First-principles data

rev-vdW-DF2 run on KErTe₂ (space group No. 166) finished: density = 5.56 g/cm³
r²SCAN+U run on CrO(AsO4) (space group P4/n), element: Li finished: calculated band gap once filled with Li = 2.15 eV
HSE06 with spin-orbit coupling run on SrCa₂Br₆ (space group No. 60) finished: excess of the least direct gap over the band gap by HSE06 with spin-orbit coupling = 0.00 eV, narrowing of HSE06's band gap by spin-orbit coupling = 0.13 eV
r²SCAN+rVV10 run on TlCuTiTe₃ (space group No. 11) finished: volume = 27.0 Å³/atom
PBEsol+DMFT at 600 K with J = 0.1 eV, paramagnetic run on Na₃CrO₄ (space group No. 121), j: 0.1, double counting: following, kelvin: 600 finished: paramagnet's gap by DMFT = 0.0 eV, paramagnet's largest lasting local moment along one axis by DMFT = 0.7 μB, largest instantaneous local moment along one axis by DMFT = 1.60 μB
r²SCAN+rVV10 run on TlS (space group No. 189) finished: calculated least direct gap = 1.19 eV; vs expt.: TlS (α-NaFeO2 type, R-3m): optical gap 1.0 eV (normal conditions, approximate, optical absorption)
r²SCAN linear response, mean field run on TlFeO2 (space group I-42d) finished: mean-field Néel temperature by linear response = 1560 K
GGA-PBE run on MnCo2PdN (space group P4/mmm) finished: energy of formation = -0.10 eV/atom